DFT results

We ran B2GP-PLYP-D3(BJ)//ωB97X-D3(BJ) on the unimolecular decomposition of InCl2(PH3)(g) to InCl(PH3)(g) and Cl(g) (remark: not checked against measurements) and found that its bond dissociation energy D_0 is 2.02 eV.

When Ta(NtBu)(NEt2)3 adsorbed on bare Ge(100), with buckled dimers (p(2×2)) (0.39 intact molecules per nm²) is calculated with r2SCAN+rVV10, the shortest N(adsorbate)-Ge(surface) bond length is 2.05 Å, the largest Δr(Ta–N) upon adsorption is 0.182 Å, the largest Δr(C–N) upon adsorption is 0.038 Å and the largest adsorption-induced change in C-C bond length is -0.014 Å.

We ran r2SCAN with HSE06 band edges on the point defect Pt_{C} in 3C-SiC (F-43m) (optimal growth conditions for doping, Pt at -0.93 eV and C at -0.14 eV on a chemical-potential scale where the pure elements are 0) (remark: not converged with the cell's size; the defect may not keep this charge in a larger cell; not checked against measurements) and found that its formation energy at the VBM for charge state -1 is 8.56 eV.

When gas-phase negative ion formation via e⁻ + SiF3I → SiF3⁻ + I is calculated with ωB97M-V//ωB97X-D3(BJ) (remark: not checked against measurements), the thermodynamic threshold energy at 0 K is 0.84 eV.

We ran r2SCAN+rVV10 on a fully strained (unrelaxed in-plane) epitaxial Ni layer on V(110) (2 monolayers) (remark: the slab's magnetism may be an artefact) and found that its surface work function is 4.56 eV, its d_min between first-ML atoms and substrate V is 2.42 Å, its Bader atomic charge averaged over the first layer is -0.38 e, its unsigned Hirshfeld spin moment per atom in the outermost layer is 0.99 Bohr magnetons and its d-band center of the top layer relative to the Fermi level is -1.87 eV.

We ran r2SCAN with HSE06 band edges on Si on O's site in ferroelectric LiTaO3 (R3c) (remark: an unsure finite-size correction) and found that its ZPL energy for hole capture by the +4 charge state is 3.52 eV, its structural relaxation energy after a defect of charge +4 captures a hole is 1.34 eV, its mean energy of the phonons coupled to hole capture by a centre of charge +4 is 67 meV, its lower limit of the Huang-Rhys parameter for hole capture at q = +4 is 19.9, its classical barrier height Eb for nonradiative h⁺ capture at q = +4 is 0.90 eV and its FWHM at 300 K of the luminescence from hole capture by a centre of charge +4 is 0.76 eV.

When HfI4 adsorbed on a full inhibitor layer of acetic acid (bound by AcOH + NH2* → C2H3O2* + NH3; 4.3 per nm²) on NH2/NH-terminated amorphous Si3N4 (4.3 NH2/nm², 4.3 NH/nm²) (A = 1.16 nm² per cell) is calculated with transition-state theory on optB88-vdW//r2SCAN+rVV10 (remark: not checked against measurements; one patch of a glass that a learned potential made; the slab has a lower form; with estimated vibrations), the Arrhenius Ea for molecular desorption at 250 °C is 1.36 eV, the common logarithm of k_des in s⁻¹ for the molecularly adsorbed species leaving intact at 150 °C is 3.0, the common logarithm of k_des in s⁻¹ for the molecularly adsorbed species leaving intact at 250 °C is 6.1 and the common logarithm of k_des in s⁻¹ for the molecularly adsorbed species leaving intact at 350 °C is 8.2.

We ran PBEsol on rescaled r2SCAN geometries on a single C atom inserted into amorphous TiSi (in one cell, at the most stable site, with nearby atoms Si 1.84, Ti 2.04, Ti 2.09, Ti 2.19, Ti 2.20, Ti 2.32 Å away, without zero-point energy) (remark: not checked against measurements; a learned potential made the glass) and found that its solution energy at the most stable site (per atom, from diamond) is -0.61 eV.

We ran ωB97M-V//ωB97X-D3(BJ) on gaseous RuCl2(CO)4 (name: tetracarbonyldichlororuthenium) and found that its cation energy change on optimisation from the neutral molecule's geometry is -0.50 eV and its anion relaxation energy, E(relaxed) − E(at neutral geometry), for an anion in loosely bound fragments is -0.92 eV.

When substitutional Ti at the Mo site 4.1 Å below the Si-terminated Mo3Si(110) surface is calculated with r2SCAN+rVV10 on rescaled rev-vdW-DF2 geometries (remark: the same calculation in rev-vdW-DF2 missed its lab check on pure metals), the substitutional energy of Ti at the Mo site (μ_Ti and μ_Mo from the pure solids) is -0.87 eV.

We ran r2SCAN-D4//ωB97X-D3(BJ) on the gas-phase dissociative electron attachment e⁻ + RuMe(CO) → Ru(CO) + CH3⁻ (remark: not checked against measurements) and found that its thermodynamic threshold energy at 0 K is 2.39 eV.

We ran r2SCAN meta-GGA on an O atom (bonded to 2 In and 2 Zn; 2.62 Å from the defect) at an O vacancy holding two H (charge 0; as two H on metals; the missing O was bonded to 2 In and 2 Zn; nearest metals Zn at 1.9 Å, Zn at 2.3 Å, In at 2.4 Å, In at 2.6 Å and Zn at 2.7 Å) in non-crystalline In-Zn oxide of metal composition In:Zn = 1:3 (remark: not checked against measurements; a learned potential made the glass; includes a lasting rearrangement of the glass; with the core hole its sign may differ) and found that its O 1s binding energy shift without final-state effects, relative to the O average in the defect-free film is -0.43 eV and its initial-state O 1s core-level shift (CLS) from the same atom's binding energy in the pristine structure is 0.18 eV.

When La5Pb3As (P63/mcm) is calculated with r2SCAN meta-GGA, the lattice parameter a is 9.682 Å and the c-axis length is 7.416 Å.

When the reaction aniline → C6H6N* + H* (by C-H scission) on Rh (111), bare (A = 0.99 nm² per cell) is calculated with optB88-vdW//r2SCAN+rVV10 (remark: not checked against measurements; its electronic state is in doubt; r2SCAN+rVV10's magnetism here may be an artefact), the reaction energy from the separated reactants to the adsorbed products is -1.77 eV.

When an isolated neutral P–Ga atom pair (most stable electronic state found within the spin-unrestricted approach) is calculated with scalar-relativistic ωB97M-V (remark: unlike r2SCAN's), the net number of unpaired electrons at 1.8 Å is 0.00.

We ran B2GP-PLYP-D3(BJ)//ωB97X-D3(BJ) on the unimolecular decomposition of H3PO3(g) to HOPHO2(g) and H(g) (parent molecule: phosphonic acid) (remark: not checked against measurements) and found that its bond dissociation energy D_0 is 4.84 eV.